{"formula": "cyclo[CH2CH2CH2CH2CH] adsorbed on Ir(111)", "xc": "r²SCAN+rVV10//rev-vdW-DF2", "remark": "the same calculation in rev-vdW-DF2 missed its lab check", "energy of formation from CH4(g) and H2(g) [eV]": 3.48}
{"formula": "β-Si3N4(0001) with 6.0 NH2 and 6.0 NH per nm²", "case": "reaction N-H* + MoCl5 → N-MoCl4* + HCl (first ligand exchange), 1.50 nm² cell", "xc": "r²SCAN+rVV10", "remark": "not checked against measurements; other bonds change too", "reaction energy from separated reactants to separated products [eV]": -1.80}
{"formula": "the gas-phase protolysis TiI4 + HCl → TiClI3 + HI", "xc": "ωB97M-V//ωB97X-D3(BJ)", "remark": "this method missed its lab check on transition metals' reaction enthalpies", "enthalpy change from reactants to products at 298 K [kJ/mol]": -14.0, "Gibbs free energy of reaction at 100 °C and 1 bar [kJ/mol]": -21.2, "Gibbs free energy of reaction at 200 °C and 1 bar [kJ/mol]": -23.5, "Gibbs free energy of reaction at 300 °C and 1 bar [kJ/mol]": -25.8, "Gibbs free energy of reaction at 400 °C and 1 bar [kJ/mol]": -28.2}
{"formula": "adsorbate-free Ru(0001) surface", "case": "ordered monolayer of the sulfonic acid C12H26O3S (R-SO3H → RSO3* + ½ H2, R = dodecyl), packing density 3.97 molecules/nm², 1 per supercell", "xc": "r²SCAN+rVV10 on rev-vdW-DF2 geometries", "remark": "not checked against measurements", "energy change per molecule on reaction of the gas with the uncoated surface (negative if energy is released) [eV]": -3.03, "bare-substrate work function [eV]": 5.17}
{"formula": "unsupported 8-cation-layer (011) slab cleaved from ferroelectric o-HfO2 (Pca21)", "case": "polar axis along c, clean surfaces, labeled by the as-cut polarization", "xc": "r²SCAN+rVV10", "remark": "not checked against measurements; the film left that phase as it relaxed, and what it became depends on the search", "out-of-plane distance between metal-ion layers 7 and 8, numbered from the positively poled face [angstrom]": 1.126}
{"formula": "bcc Mo(001) / Al-terminated CsCl-type NiAl(001) junction", "case": "bottom layer named first, 4:5 surface-cell coincidence, residual strain ≤ 0.8%, close-packed rows at 27° to those of the preceding crystal", "xc": "r2SCAN meta-GGA", "remark": "this method missed its lab check; an idealized interface; it has moments that may be an artifact", "Mo/NiAl work of adhesion, Mo lower and NiAl upper [J/m2]": 3.60}
{"formula": "single gas-phase pair of neutral Sc and Ru atoms", "case": "lowest electronic state found, unrestricted calculation", "xc": "scalar-relativistic r²SCAN", "expectation value of S² at a separation of 0.25 Å": 0.77, "expectation value of S² at a separation of 0.3 Å": 0.77, "expectation value of S² at a separation of 0.35 Å": 3.76, "expectation value of S² at a separation of 0.4 Å": 3.76, "expectation value of S² at a separation of 0.45 Å": 0.75, "expectation value of S² at a separation of 0.5 Å": 0.75}
{"formula": "hydrogen-terminated silicon (110) surface with one H atom on each topmost Si", "case": "aniline adsorbed, 1.25 nm² surface unit cell, gas-phase pressure of 10 Pa", "xc": "transition-state theory on rev-vdW-DF2//r²SCAN+rVV10", "remark": "not checked against measurements", "log10 θeq of the intact molecule at 250 °C, neglecting reactions": -8.6}
{"formula": "amorphous In-Ga-Zn-O (In:Ga:Zn = 2:2:1)", "case": "O atom (of a hydroxyl; neighbours In at 2.17 Å (which has 6 O), In at 2.26 Å (5 O), In at 2.46 Å (6 O); H at 0.988 Å; 0.99 Å from the defect) at interstitial H (charge -1; as a hydroxyl; nearest metals Zn at 2.5 Å, In at 2.6 Å, In at 2.6 Å, Zn at 2.9 Å and Ga at 3.0 Å)", "xc": "LAK on r²SCAN geometries", "remark": "such values missed their lab check; a learned potential made the glass; metals trap two of the electrons, and in HSE06 such forms are almost never as stable as charge +1; includes a lasting rearrangement of the glass", "nuclear quadrupole coupling constant C_Q of ¹⁷O [MHz]": -5.91, "η (EFG)": 0.67}
{"formula": "tetragonal (P42/nmc) HfO2 with In on 12.5% of the cation sites and Nb on 12.5% of the cation sites", "case": "stress-free, one quasi-random Hf24In4Nb4O64 cell", "xc": "DFT-LDA", "remark": "not checked against measurements; the tetragonal cell is distorted, and is tetragonal only on average", "mean high-frequency relative permittivity": 5.36}
{"formula": "single H atom inserted into amorphous Ti35Al15N50", "case": "in one cell, at the highest saddle of the easiest endless path, with nearby atoms N 1.28, Ti 1.88, Ti 1.92, Ti 2.02 Å away", "xc": "r2SCAN meta-GGA", "remark": "a learned potential made the glass", "Bader charge on H [e]": -0.07, "approximate volume change per added H atom [Å3]": 2.1, "change in the cell's magnetic moment on adding H [μB]": -2.05, "displacement of the most displaced host atom (N) [angstrom]": 0.22}
{"formula": "indium gallium zinc oxide", "sg": "R3m", "case": "Ti_Zn center, ordered structure, +2 charge state, defect concentration 1×10²⁰ cm⁻³, electron-phonon scattering neglected", "xc": "r²SCAN + T-matrix and Boltzmann transport", "remark": "this method missed its lab check on dopants that give free carriers; the defect's scattering is probably a little low; the real, disordered material conducts heat much less well", "mode-averaged phonon-defect scattering rate at ν = 0.5 THz [ns⁻¹]": 0.017, "mode-averaged phonon-defect scattering rate at ν = 1 THz [ns⁻¹]": 0.28, "mode-averaged phonon-defect scattering rate at ν = 1.5 THz [ns⁻¹]": 1.9, "mode-averaged phonon-defect scattering rate at ν = 2 THz [ns⁻¹]": 14, "mode-averaged phonon-defect scattering rate at ν = 3 THz [ns⁻¹]": 48, "mode-averaged phonon-defect scattering rate at ν = 4 THz [ns⁻¹]": 48}
{"formula": "hexagonal germanium oxide", "case": "P_Ge center, energetically preferred configuration in each charge state", "xc": "r2SCAN meta-GGA", "remark": "not checked against measurements", "relaxation volume in charge state +1 with the Fermi level at the valence band maximum [Å3]": -10.4, "relaxation volume in charge state +1 with the Fermi level at the conduction band minimum [Å3]": -3.8, "change in formation energy per unit tensile biaxial strain in the (001) plane for charge state +1 with the Fermi level at the valence band maximum [meV/%]": 40, "strain derivative of the defect formation energy for uniaxial stress along [100] (tensile strain positive), charge state +1, EF at the VBM, minimum over defect orientations [meV/%]": 1, "strain coefficient of the formation energy (tension positive) for uniaxial loading along [100] with free lateral relaxation, most positive over orientations, charge +1, Fermi level at EV [meV/%]": 20}
{"formula": "CN adsorbed on Sc/Si-terminated ScSi(010) (axes c < a < b)", "xc": "RPBE//rev-vdW-DF2", "remark": "the same calculation in rev-vdW-DF2 missed its lab check; the program warned about an electronic state", "formation energy E_f with respect to gaseous CH4, NH3 and H2 [eV]": 1.57}
{"formula": "interstitial Al in a-SiCN:H with 21 at.% H", "case": "defect charge 0, ensemble average over cells", "xc": "r2SCAN meta-GGA", "remark": "not checked against measurements; the glass is a bond-switching model; the guest binds to a flaw of the glass in some cells; charge or spin leaves the guest in some cells; a lower path may be missing", "ΔE‡ for 10 Å migration from the lowest-energy site [eV]": 5.48}
{"formula": "SiO2/strained-Si0.75Ge0.25(001) (in-plane lattice constant of Si)", "case": "Si atom (bonded to 4 O at 1.53 to 1.69 Å; 1.5 Å from the defect's centre; 4.0 Å into the amorphous SiO2 from the interface) at an O dangling bond (backed by one Si) (charge -1; 5.5 Å into the amorphous SiO2 from the interface) in a stack", "xc": "HSE06 ΔSCF", "remark": "atoms' shifts narrowly missed their lab check; one small model of the interface; the alloy is an ordered stand-in; the frozen core made Si's shifts 12% too large in test molecules; includes this model's interface dipole", "shift in the silicon 2p core-electron binding energy from its mean inside the pristine Si0.75Ge0.25 [eV]": 1.04}